Simulation summary

Compound  Symmetry  Functional  Refractive index extrapolated to infinite wavelength  Electronic dielectric constant  Real refractive index (589 nm)  Double refraction at long wavelengths  Double refraction for 589 nm light  V_d  experiment
RbK3S2  No. 115  r²SCAN+rVV10 shifted to the HSE06 gap  1.76  3.10  1.83  0.001  0.001  14  -
trirubidium hydrogen diselenate  No. 15  r²SCAN shifted to the HSE06 gap  1.60  2.57  1.62  0.047  0.049  60  -
calcium thorium phosphate  No. 2  r²SCAN shifted to the HSE06 gap  1.76  3.08  1.77  0.038  0.040  70  CaTh(PO4)2 (brabantite, P21): size of the birefringence 0.05 (at 589 nm, natural mineral); CaTh(PO4)2 (brabantite, P21/c): refractive index 1.78 (single crystal, at 589 nm)
BiXeF9  P-1  r²SCAN+rVV10 shifted to the HSE06 gap  1.70  2.90  1.74  0.223  0.240  25  -